Compound & Symmetry & Method & Result \\
\hline
In3AlGaP5 & C2221 & LDA & directional harmonic mean hole mass ⟨1/mh*⟩⁻¹ 0.178 m₀ \\
tetragonal Ag2KO4V & I-42m, No. 121 & PBEsol+U & directional harmonic mean hole mass ⟨1/mh*⟩⁻¹ 1.248 m₀ \\
Al3GaP4S12Se4 & P1 & r2SCAN & directional harmonic mean hole mass ⟨1/mh*⟩⁻¹ 0.951 m₀; ΔH_mix relative to AlPS3Se (P1) and GaPS3Se (P1) 0.008 meV/atom \\
monoclinic Cs2Se3SnTeZn & Cm, No. 8 & PBEsol & directional harmonic mean hole mass ⟨1/mh*⟩⁻¹ 0.508 m₀; Hill-averaged shear modulus GH 10.78 GPa; Hill-averaged Young's modulus 27.49 GPa; highest zone-center phonon frequency of the computed cell 234.0 cm^-1; ΔH_mix relative to Cs2ZnSnTe4 (I-42m) and Cs2ZnSnSe4 (I-42m) 7.581 meV/atom; ν (Hill average) 0.275 \\